- α-cristobalite SiO2(101) with 4.9 single silanols per nm², band of the O-H stretch of weakly hydrogen-bonded OH bonded to Si (the lower in wavenumber of 2 such; 4 modes per cell) at the reacting site after the step O-SiMe3* + BCl3 → O-BCl2* + SiMe3Cl (earlier: SiMe3(NMe2) binds at O-H and loses NMe2 as HNMe2), 1.6 nm² cell: r²SCAN+rVV10 (remark: such values missed their lab check in r2SCAN+rVV10; the product may have lower forms) intensity-weighted mean harmonic frequency 3745 1/cm, harmonic wavenumber with deuterium substituted for hydrogen 2728 1/cm
- m-HfO2, scandium-on-hafnium substitution next to a zirconium-on-hafnium substitution (ScHf–ZrHf), charge +1, spin 1, about C1 symmetry, nucleus: Sc with 7 O at 2.11 to 2.21 Å, part of the defect, 2.16 Å from the atom with the most spin: PBEsol on HSE06 geometries integrated spin magnetization in the atom's Voronoi volume -0.015 electrons